a-SiO2 with an OH site density of 4.1 sites/nm², Mo(C6H6)2 adsorbed on a full inhibitor layer of (dimethylamino)trimethylsilane (bound by SiMe3(NMe2) + H* → SiC3H9* + C2H7N; 2.8 per nm²), 1.45 nm² cell | transition-state theory on r2SCAN+rVV10 (remark: not checked against measurements; a structure isn't fully relaxed; one patch of a glass that a learned potential made; the slab has a lower form; with estimated vibrations) | activation energy for molecular desorption from the Arrhenius equation at 250 °C: 0.49 eV | log10(ν_des / s⁻¹) for desorption of the intact molecule at 250 °C: 16.4 | log10(k_des/s⁻¹) for molecular desorption at 150 °C: 10.6 | log10(k_des/s⁻¹) for molecular desorption at 250 °C: 11.7 | log10(k_des/s⁻¹) for molecular desorption at 350 °C: 12.5
a-TiO2 with an OH site density of 4.1 sites/nm², tetrakis(dimethylamido)hafnium adsorbed on a full inhibitor layer of bis(dimethylamino)dimethylsilane (bound by SiMe2(NMe2)2 + H* → SiC4H12N* + C2H7N; 2.0 per nm²), 1.46 nm² cell | transition-state theory on HSE06-D3(BJ)//r2SCAN+rVV10 (remark: not checked against measurements; one patch of a glass that a learned potential made; with estimated vibrations) | activation energy for molecular desorption from the Arrhenius equation at 250 °C: 0.90 eV | log10(k_des/s⁻¹) for molecular desorption at 150 °C: 8.4 | log10(k_des/s⁻¹) for molecular desorption at 250 °C: 10.5 | log10(k_des/s⁻¹) for molecular desorption at 350 °C: 11.8